First-principles data

compound; case; theory; remark; result
α-In₂Se₃-type In₂S₂Se QL, atomic order S-In-Se-In-S (bottom first); uniform polarization reversal at fixed lattice; DFT (r2SCAN); not checked against measurements; ΔEsw 27.53 meV per 5-atom cell
α-In₂Se₃-type Ga₂S₂Se QL, atomic order S-Ga-Se-Ga-S (bottom first); uniform polarization reversal at fixed lattice; DFT (LDA); "not checked against measurements; the gap closes away from the polar form, so it's sensitive to the k-mesh"; ΔEsw 62.82 meV per 5-atom cell
α-In₂Se₃-type monolayer Ga₂SSe₂ (S-Ga-Se-Ga-Se, bottom to top); the polar form is the one with its fourfold metal below, uniform polarization reversal at fixed lattice; DFT (LDA); "not checked against measurements; the gap closes away from the polar form, so it's sensitive to the k-mesh"; "polarization switching barrier starting from the polar form 109.56 meV per 5-atom cell; switching barrier back from the reversed form 77.57 meV per 5-atom cell"
α-In₂Se₃-type monolayer of GaInSeTe₂ with Te-Ga-Se-In-Te stacking from the bottom; the polar form is the one with its fourfold metal below, uniform polarization reversal at fixed lattice; DFT (PBEsol); "not checked against measurements; the gap closes away from the polar form, so it's sensitive to the k-mesh"; "polarization switching barrier starting from the polar form 439.71 meV per 5-atom cell; switching barrier back from the reversed form 1.31 meV per 5-atom cell"